monoclinic Zr<sub>3</sub>Ru<sub>2</sub>Si<sub>4</sub> (C2/m), (010)-oriented surface, d<sub>slab</sub> = 6.0 Å / HSE12 / work function: 4.21 eV
CaVAs2O8 (C2/m), (100) surface, 12.0 Å film / DFT-HSE06 / work function: 6.80 eV
CrAl (Imma), (110) surface, 6.1 Å film / PBEsol+SOC (remark: doubtful) / work function: 4.23 eV
Heusler TiPd2Al (Fm-3m), (110) surface, 10.9 Å film / DFT-r2SCAN / work function: 4.28 eV
trigonal Pt<sub>8</sub>Ag (P-31m), (10-10)-oriented surface, d<sub>slab</sub> = 8.3 Å / rVV10 / work function: 5.54 eV
orthorhombic RuCoCu<sub>2</sub>Al<sub>5</sub> (Imm2), (010)-oriented surface, d<sub>slab</sub> = 18.5 Å / DFT-r2SCAN (remark: doubtful) / work function: 4.35 eV
trigonal BaSrPt<sub>2</sub>Ga<sub>2</sub> (P-3m1), (11-20)-oriented surface, d<sub>slab</sub> = 4.4 Å / r2SCAN+SOC / work function: 2.75 eV
monoclinic Pt<sub>4</sub>CuGa (C2/m), (100)-oriented surface, d<sub>slab</sub> = 11.0 Å / r2SCAN+SOC / work function: 5.56 eV
trigonal Rh<sub>5</sub>Co (P-3m1), (10-10)-oriented surface, d<sub>slab</sub> = 9.2 Å / r2SCAN+rVV10 / work function: 4.83 eV
trigonal Nb<sub>3</sub>MoAl<sub>2</sub>C<sub>2</sub> (P3m1), (11-20)-oriented surface, d<sub>slab</sub> = 7.7 Å / DFT-HSE06 / work function: 3.59 eV
trigonal Mg<sub>2</sub>Ir<sub>3</sub>Sb (P-3m1), (10-10)-oriented surface, d<sub>slab</sub> = 3.8 Å / r2SCAN+SOC / work function: 3.94 eV
tetragonal Sc<sub>2</sub>Sb (P4/nmm), (101)-oriented surface, d<sub>slab</sub> = 11.0 Å / DFT (LDA) / work function: 2.76 eV
CaCu2Si (R-3m), (10-10) surface, 3.5 Å film / DFT-HSE06 (remark: doubtful) / work function: 3.07 eV
Ta2CS2, V substituting for Ta in a sheet, 1 in 14 / rev-vdW-DF2 (remark: doubtful) / work function: 5.60 eV
monoclinic Cu<sub>4</sub>ZnAl (C2/m), (010)-oriented surface, d<sub>slab</sub> = 5.2 Å / DFT-r2SCAN / work function: 4.35 eV
orthorhombic CaScHf<sub>2</sub>N<sub>4</sub> (Imma), (110)-oriented surface, d<sub>slab</sub> = 11.4 Å / DFT (LDA) / work function: 2.24 eV